First-principles data

c-In₂O₃, hydrogen-nitrogen pair (Hᵢ–N_{O}), charge +1, spin 1/2, about C1 symmetry, nucleus: In with 5 O at 2.15 to 2.23 Å and 1 N at 2.19 Å, 2.19 Å from the atom with the most spin
functional: PBEsol on HSE06 geometries
remark: this charge is never the stable one; the sign means little, as η is near 1
quadrupolar coupling constant CQ of ¹¹⁵In: 119 MHz

InGaZnO₄ (P2/m), technetium atom occupying a gallium lattice site, Ga and Zn ordered in rows, charge +2, spin 1, about Cs symmetry, nucleus: In with 6 O at 2.13 to 2.26 Å, 3.67 Å from the atom with the most spin, mean of 2 alike
functional: PBEsol on HSE06 geometries
remark: the sign means little, as η is near 1
quadrupolar coupling constant CQ of ¹¹⁵In: 150 MHz